{"compound": "HfPd3Al2(10-10)", "space_group": "P-3m1, #164", "system": "11.5 Å thick film", "method": "PBEsol", "surface energy γ [J/m²]": 1.84}
{"compound": "Nb6Ni7", "system": "(10-11) slab, thickness ~8 Å, Zr replacing the outermost Nb atoms", "method": "r2SCAN", "WF [eV]": 3.82}
{"compound": "Ba3CuIn", "space_group": "C2/m, #12", "method": "PET-OMAD-S (machine-learned potential)", "bulk modulus B_0 [GPa]": 13}
{"compound": "La4RuZn2", "space_group": "C2/m, #12", "method": "HSEsol", "DOS within ~0.2 eV of E_F [states/eV per atom]": 0.668}
{"compound": "CuAgHgSiS4", "space_group": "Pc", "method": "r2SCAN", "electron band mass [m0]": 0.19}
{"compound": "CaHgBr2(11-20)", "space_group": "R-3m, #166", "system": "10.4 Å thick film", "method": "HISS", "remark": "doubtful: it includes the strain energy of another functional's geometry", "surface energy γ [J/m²]": 0.18}
{"compound": "BaCa3Co2Na2N2", "space_group": "Fmmm, #69", "method": "r2SCAN", "density ρ [g/cm^3]": 3.595, "mean nearest-neighbour distance [Å]": 2.432, "unit-cell parameter a [Å]": 7.162, "lattice parameter b [Å]": 10.56, "c-axis length [Å]": 10.97, "mean Ba–neighbor distance (2 nearest neighbors) [Å]": 2.832}
{"compound": "CsCu3S2", "space_group": "P-3m1, #164", "system": "point defect As(S), 1 in every 12 substituted", "method": "r2SCAN+D3(BJ)", "energy of substitution [eV]": 2.43}